Simulation summary

Q: What does harmonic transition-state theory on r2SCAN+rVV10//rev-vdW-DF2 give for H atom transfer from adsorbed CH$_{3}$NC(CH$_{3}$)N to the Al-terminated RuAl(100) surface, leaving CH$_{3}$NC(CH$_{2}$)N* (remark: the same calculation in rev-vdW-DF2 missed its lab check on barriers; the program warned about an electronic state)?
A: The log10(k$_{f}$/s⁻¹) at 200 °C is 0.2, the log10(k$_{f}$/s⁻¹) at 300 °C is 2.2 and the log10(k$_{f}$/s⁻¹) at 400 °C is 3.7.